Computed values

According to PET-OMat-S (machine-learned potential), In4AlAs4Sb in R3m, No. 160 has a lowest zone-center optical phonon frequency (negative if imaginary) of 30.94 cm-1.
According to MACE-MPA-0 (machine-learned potential), GeP2 in Pa-3 (at 8 GPa) has a lowest zone-center optical phonon frequency (negative if imaginary) of 100.4 cm-1.
According to DFT (r2SCAN), 10H-SiC in P3m1 (-1% uniaxial strain along [0001]) has a lowest zone-center optical phonon frequency (negative if imaginary) of 94.54 cm-1, a relative permittivity εr (electronic contribution, averaged over directions) of 6.590, a mean long-wavelength refractive index of 2.567 and a birefringence (ne − no) of 0.029. Experimentally, unstrained SiC (phase not stated) has an electronic permittivity of 6.52 (300 K), a refractive index of 2.62 (at 690 nm, 298 K) and a size of the birefringence of 0.043 (visible).
According to hybrid DFT (HSE06), HfRuCuSi2 in I-4m2, No. 119 (+2.25% isotropic strain within the (001) plane) has a lowest zone-center optical phonon frequency (negative if imaginary) of 109.0 cm-1.
According to DFT-PBEsol, TiAl3-type Pd3In in I4/mmm, No. 139 (uniaxial strain ε = +1.5% along [110]) has a lowest zone-center optical phonon frequency (negative if imaginary) of 137.7 cm-1.
At the HSE12 level, La3AuGa2 in P4/mmm shows a lowest zone-center optical phonon frequency (negative if imaginary) of 44.36 cm-1.
According to hybrid DFT (HSE06), Al3PAsSb in Cm, No. 8 has a lowest zone-center optical phonon frequency (negative if imaginary) of 54.66 cm-1.
According to DFT-PBEsol, Na2HfSO6 in R-3 has a lowest zone-center optical phonon frequency (negative if imaginary) of 60.01 cm-1, a relative permittivity εr (electronic contribution, averaged over directions) of 4.135, a mean long-wavelength refractive index of 2.033 and a birefringence (ne − no) of 0.000.
According to HISS, Ba3LaO4 in C2/m, No. 12 has a lowest zone-center optical phonon frequency (negative if imaginary) of 79.67 cm-1.
At the MACE-MPA-0 (machine-learned potential) level, ditantalum boride in R3m, No. 160 (remark: doubtful: it relaxed to a cell whose proportions differ from the given one's by over 8%) shows a lowest zone-center optical phonon frequency (negative if imaginary) of 19.71 cm-1.
At the DFT-PBEsol level, Ba2CaPbSe4 in P2/m, No. 10 (at the lattice parameters of Ba2CaPbTe4) shows a lowest zone-center optical phonon frequency (negative if imaginary) of -29.82 cm-1, a relative permittivity εr (electronic contribution, averaged over directions) of 6.645 and a mean long-wavelength refractive index of 2.578.
At the DFT-PBEsol level, In5GaAs3P3 in P3m1, No. 156 shows a lowest zone-center optical phonon frequency (negative if imaginary) of 30.61 cm-1, a Tr(κL)/3 at 300 K of 17.65 W/(m·K), a lattice thermal conductivity κ⊥ (normal to c) at 300 K of 19.63 W/(m·K) and an average κL at 300 K (isotopically pure) of 17.73 W/(m·K).
At the SevenNet-l3i5 (machine-learned potential) level, WNbZrSnS8 in P-1, No. 2 shows a lowest zone-center optical phonon frequency (negative if imaginary) of -92.46 cm-1.
According to DFT-PBEsol, BaLaCuO4 in I4mm (+2% biaxial strain in the (001) plane) has a lowest zone-center optical phonon frequency (negative if imaginary) of 82.91 cm-1.
According to DFT-PBEsol, Cd3HgZn2Te6 in P3m1, No. 156 has a lowest zone-center optical phonon frequency (negative if imaginary) of 18.02 cm-1, a Tr(κL)/3 at 300 K of 2.410 W/(m·K), a lattice thermal conductivity κ⊥ (normal to c) at 300 K of 2.710 W/(m·K) and an average κL at 300 K (isotopically pure) of 2.437 W/(m·K).
According to r2SCAN+rVV10, nickel perrhenate in P-3m1, No. 164 (+3% isotropic strain within the (0001) plane) has a lowest zone-center optical phonon frequency (negative if imaginary) of 10.71 cm-1.